ωB97M-V//ωB97X-D3(BJ) predicts that the gas-phase ion-pair formation e⁻ + Ge(vinyl)2 → Ge(vinyl)⁺ + C2H3⁻ + e⁻ (remark: not checked against measurements) has a thermochemical threshold energy at 0 K of 9.26 eV. r2SCAN-D4//ωB97X-D3(BJ) gives the gas-phase dissociative ionization e⁻ + MoCp(OMe) → MoCp + OCH3⁺ (rearranged) + 2 e⁻ (remark: not checked against measurements) a thermochemical threshold energy at 0 K of 12.14 eV. PBE0-D3(BJ)//ωB97X-D3(BJ) predicts that the dipolar dissociation (DD) channel e⁻ + BOI → [BO]⁻ + I⁺ + e⁻ (gas phase) (remark: not checked against measurements) has a thermochemical threshold energy at 0 K of 11.61 eV. CCSD(T)//ωB97X-D3(BJ) predicts that the gas-phase dissociative electron attachment e⁻ + MoCl(PMe3) → MoCl⁻ + PMe3 (remark: not checked against measurements; a ground state's spin is unsure) has a thermochemical threshold energy at 0 K of 0.49 eV.